r²SCAN predicts that an isolated 1.76 nm thick (111) slab of rhodium metal (Fm-3m) (8 atomic layers) (remark: the relaxation wasn't fully converged; magnetic here, unlike the bulk, perhaps spuriously; its moments are unsure; functionals differ widely on its moments) has a largest atomic magnetic moment of 0.25 μB, a lowest atomic magnetic moment (negative if opposed to the largest) of -0.05 μB and a net sum of the atomic magnetic moments (per 8-atom cell) of 0.54 μB.